Computed values

[HISS + one-dimensional multiphonon theory with HSE06 coupling] m-HfO2, carbon interstitial, net spin 1 μB at charge -1 and 0 μB at charge -2, in a metastable form at charge -1 (remark: one charge is never the lowest (negative U); depends on where the coupling is taken; such values missed their lab check badly, and real capture can be far faster): direct multiphonon-emission cross section for conduction-band electron capture at 300 K, q = -1 = 1.8e-20 cm²